- La2RuFeSi2 [P-4m2, no. 115], neutral v_La center, supercell size: 24 atoms, reference: pure elements: DFT (PBE) formation energy 2.94 eV
- Na3Cl2Br [P-6m2], neutral Cl-on-Br antisite, 24-atom cell, from the pure elements: MACE-MPA-0 (machine-learned potential) formation energy -0.41 eV
- NbW3S8 [Pmm2, no. 25], neutral v_S center (site 1 of 4), supercell size: 24 atoms, reference: pure elements: SevenNet-0 (machine-learned potential) (remark: doubtful: it includes the strain energy of another functional's geometry) formation energy 3.01 eV
- NbWS2Se2 [P3m1, no. 156], neutral Se_W center, supercell size: 24 atoms, reference: pure elements: PBE+D3(BJ) formation energy 4.80 eV
- WMoS4 [P-6m2, no. 187], neutral S_i center, supercell size: 24 atoms, reference: pure elements: rev-vdW-DF2 formation energy 2.66 eV
- InGa5P2As4 [Pm, no. 6], neutral As_Ga center (site 5 of 5), supercell size: 24 atoms, reference: pure elements: DFT-LDA (remark: doubtful) formation energy 2.07 eV
- Nb2CSn MAX phase, neutral C_i center, supercell size: 32 atoms, reference: pure elements: r2SCAN+rVV10 (remark: doubtful: it includes the strain energy of another functional's geometry) formation energy 3.27 eV
- SnSi7C8 [Pm, no. 6], neutral C_Si center (site 5 of 7), supercell size: 32 atoms, reference: pure elements: PBE+D3(BJ) (remark: doubtful: it includes the strain energy of another functional's geometry) formation energy 4.48 eV
- Ta2V [I4/mmm], neutral Ta vacancy, 27-atom cell, Ta-rich: PET-MAD-S 1.6 (machine-learned potential) formation energy 3.34 eV
- Al6Se5S [Cm, no. 8], neutral v_Al center (site 6 of 6), supercell size: 36 atoms, reference: pure elements: DFT-LDA (remark: doubtful: it includes the strain energy of another functional's geometry) formation energy 2.57 eV
- In2PAs [P3m1, no. 156], neutral As_P center, supercell size: 36 atoms, reference: pure elements: PBE+D3(BJ) (remark: doubtful: it includes the strain energy of another functional's geometry) formation energy 0.02 eV
- BP [P-6m2, no. 187], neutral O_i center, 36-atom simulation cell, P-rich chemical potentials: DFT (PBEsol) (remark: doubtful: it includes the strain energy of another functional's geometry) formation energy -1.26 eV